Calculated properties

hexagonal CW (P$\bar{6}$m2), V_C–F complex, fluorine with 6 W and 8 C in its coordination shell by r2SCAN meta-GGA (remark: not checked against measurements) => ZPE-uncorrected E$_{bind}$(F_i–vacancy) with attraction taken as positive 4.49 eV, E$_b$ of interstitial F to the vacancy (with ZPE, E$_b$ > 0 for attraction) 4.55 eV
tetragonal MoSi$_2$ (I4/mmm), V_Si–F complex, fluorine with 1 Mo and 4 Si in its coordination shell by PBEsol on rescaled r²SCAN geometries (remark: not checked against measurements) => ZPE-uncorrected E$_{bind}$(F_i–vacancy) with attraction taken as positive 4.25 eV, trapping energy of interstitial fluorine at the vacancy (positive if trapping is favourable, including r2SCAN zero-point energy) 4.28 eV
hexagonal CMo (P$\bar{6}$m2), V_Mo–F complex, F environment: 5 Mo + 4 C, off-lattice host C by r²SCAN+rVV10 on rescaled r²SCAN geometries (remark: not checked against measurements) => ZPE-uncorrected E$_{bind}$(F_i–vacancy) with attraction taken as positive 3.94 eV, trapping energy of interstitial fluorine at the vacancy (positive if trapping is favourable, including r2SCAN zero-point energy) 4.00 eV